Simulation summary

Task: estimate the LDA result for HfPtPd2 (P4/mmm).
Answer: density of states within about 0.2 eV of the Fermi level 0.181 states/eV per atom and mean Fermi velocity 3.467 10⁵ m/s

Task: estimate the PBEsol result for tetragonal In$_{3}$NiLa (I$\bar{4}$m2).
Answer: density of states within about 0.2 eV of the Fermi level 0.641 states/eV per atom

Q: What does PBEsol+SOC give for ZrMoSi6 (P4/mmm)?
A: The density of states within about 0.2 eV of the Fermi level is 0.641 states/eV per atom, the largest spin moment on one atom is 0.218 μB and the largest orbital moment on one atom, in size is 0.008 μB.

Task: estimate the optB88-vdW result for rhombohedral Zn$_{2}$MgSr (R3m).
Answer: density of states within about 0.2 eV of the Fermi level 0.563 states/eV per atom and mean Fermi velocity 5.949 10⁵ m/s

Task: estimate the HSE06 result for tetragonal IrTaCa (P4/nmm).
Answer: density of states within about 0.2 eV of the Fermi level 0.558 states/eV per atom

Q: What does AM05 give for tetragonal Ga$_{2}$MnBaGe (P4/mmm) ((100)-plane biaxial strain: +2.4%)?
A: The density of states within about 0.2 eV of the Fermi level is 0.444 states/eV per atom, the energy relative to the unstrained cell is 15.33 meV/atom and the mean in-plane stress, positive in tension is 4.767 GPa.

Q: What does WC give for L12 TiIr3 (Pm-3m) (+1% biaxial strain in the (111) plane)?
A: The density of states within about 0.2 eV of the Fermi level is 0.705 states/eV per atom and the mean Fermi velocity is 4.705 10⁵ m/s.

Task: estimate the PBEsol result for trigonal SnGaSb (P$\bar{3}$m1) (+3% [1$\bar{1}$00] uniaxial strain, lateral dimensions fixed).
Answer: density of states within about 0.2 eV of the Fermi level 0.058 states/eV per atom, energy relative to the unstrained cell 6.446 meV/atom and uniaxial stress, positive in tension 2.171 GPa

Task: estimate the PBEsol result for tetragonal IrDySi$_{3}$ (I4mm).
Answer: density of states within about 0.2 eV of the Fermi level 1.612 states/eV per atom, spin polarisation near the Fermi level -84.81 % and largest spin moment on one atom 4.660 μB
In the lab, it shows an ordered moment of 8.7 μB (for Dy, average moment, incommensurate modulated structure, 161Dy Mossbauer).

Q: What does rVV10 give for Sn2TiTe6 (P-3m1)?
A: The density of states within about 0.2 eV of the Fermi level is 0.670 states/eV per atom, the shear modulus (Hill average) is 10.64 GPa, the Young's modulus (Hill average) is 28.76 GPa, the elastic constant C11 is 60.17 GPa, the elastic constant C12 is 24.42 GPa and the elastic constant C13 is 21.88 GPa.

Q: What does HSE06 give for hexagonal PdVSi (P6$_{3}$/mmc)?
A: The density of states within about 0.2 eV of the Fermi level is 0.238 states/eV per atom, the spin polarisation near the Fermi level is -2.26 % and the largest spin moment on one atom is 2.390 μB.

Task: estimate the SG4 result for tetragonal TaMgN$_{2}$ (I4$_{1}$/amd).
Answer: density of states within about 0.2 eV of the Fermi level 0.215 states/eV per atom

Task: estimate the PBEsol result for monoclinic Tl$_{2}$Cu$_{2}$STe$_{3}$ (C2).
Answer: density of states within about 0.2 eV of the Fermi level 0.127 states/eV per atom

Q: What does HSE06 give for orthorhombic InHf$_{2}$B$_{2}$ (Cmmm) (cell parameters taken from Ti$_{2}$InB$_{2}$)?
A: The density of states within about 0.2 eV of the Fermi level is 0.225 states/eV per atom.

Q: What does PBEsol give for orthorhombic PdY (Cmcm)?
A: The density of states within about 0.2 eV of the Fermi level is 0.681 states/eV per atom and the mean Fermi velocity is 4.859 10⁵ m/s.

Task: estimate the HSE03 result for NiAs-type CuSn ((10$\bar{1}$0)-plane biaxial strain: -1.2%) (remark: doubtful: the k-mesh, or the interpolation on it, may be too coarse).
Answer: density of states within about 0.2 eV of the Fermi level 0.272 states/eV per atom and mean Fermi velocity 12.95 10⁵ m/s

Q: What does HISS give for trigonal Cu$_{2}$SrBaSi$_{2}$ (P$\bar{3}$m1)?
A: The density of states within about 0.2 eV of the Fermi level is 0.467 states/eV per atom.

Task: estimate the PBEsol result for orthorhombic Pd$_{4}$NbTi (Pmmm).
Answer: density of states within about 0.2 eV of the Fermi level 0.721 states/eV per atom, shear modulus (Hill average) 71.68 GPa, Young's modulus (Hill average) 192.6 GPa, Drude plasma energy (mean over directions) 4.975 eV, resistivity times mean free path, ρλ (mean over directions) 9.503 10⁻¹⁶ Ω m² and Poisson's ratio (Hill average) 0.343

Task: estimate the SCAN+rVV10 result for Ge3C (R3m).
Answer: density of states within about 0.2 eV of the Fermi level 0.132 states/eV per atom

Task: estimate the WC+SOC result for Lu2PdAg (P4/mmm) (on the lattice of Y2PdAg).
Answer: density of states within about 0.2 eV of the Fermi level 0.666 states/eV per atom

Task: estimate the r²SCAN result for tetragonal Ir$_{6}$SiGe (I$\bar{4}$2m) ([001] axis strained uniaxially by +0.75%).
Answer: density of states within about 0.2 eV of the Fermi level 0.538 states/eV per atom, energy relative to the unstrained cell 0.913 meV/atom and uniaxial stress, positive in tension 2.694 GPa

Task: estimate the LAK result for orthorhombic Al$_{2}$Ru$_{4}$NbTi (Pmm2).
Answer: density of states within about 0.2 eV of the Fermi level 0.651 states/eV per atom

Task: estimate the HISS result for Ti4AuInC2 (P-6m2) (remark: doubtful: the average over energy may be far from the value at the Fermi level itself, and can even change the other way).
Answer: density of states within about 0.2 eV of the Fermi level 0.487 states/eV per atom

Q: What does r²SCAN give for LiAg3 (Pm-3m) (remark: doubtful)?
A: The density of states within about 0.2 eV of the Fermi level is 0.323 states/eV per atom and the mean Fermi velocity is 10.10 10⁵ m/s.

Task: estimate the LDA result for cubic SnAuPdSc (F$\bar{4}$3m).
Answer: density of states within about 0.2 eV of the Fermi level 0.409 states/eV per atom and mean Fermi velocity 6.487 10⁵ m/s

Q: What does r²SCAN give for Mn (R-3m) (at 5 GPa)?
A: The density of states within about 0.2 eV of the Fermi level is 1.274 states/eV per atom and the mean Fermi velocity is 3.013 10⁵ m/s.

Task: estimate the OFR2 result for orthorhombic MoTa$_{3}$ (Cmcm) (cell parameters taken from V$_{3}$Mo).
Answer: density of states within about 0.2 eV of the Fermi level 0.762 states/eV per atom

Task: estimate the r2SCAN+SOC result for hexagonal Hf$_{2}$GeN (P6$_{3}$/mmc).
Answer: density of states within about 0.2 eV of the Fermi level 0.342 states/eV per atom

Task: estimate the r²SCAN result for BaCaPd (P21/m) (on the lattice of BaCaNi).
Answer: density of states within about 0.2 eV of the Fermi level 0.452 states/eV per atom

Q: What does vdW-DF3-opt1 give for orthorhombic TaRu$_{4}$Ti$_{3}$ (Pmmm)?
A: The density of states within about 0.2 eV of the Fermi level is 0.475 states/eV per atom.

Q: What does HSE06 give for Ag3In (P63/mmc)?
A: The density of states within about 0.2 eV of the Fermi level is 0.299 states/eV per atom.

Task: estimate the r²SCAN result for MgMoRu2 (P4/mmm).
Answer: density of states within about 0.2 eV of the Fermi level 0.491 states/eV per atom, mean Fermi velocity 3.887 10⁵ m/s, Drude plasma energy (mean over directions) 4.378 eV, Drude plasma energy (in the basal plane) 4.984 eV, Drude plasma energy (along c) 2.796 eV and resistivity times mean free path, ρλ (mean over directions) 13.36 10⁻¹⁶ Ω m²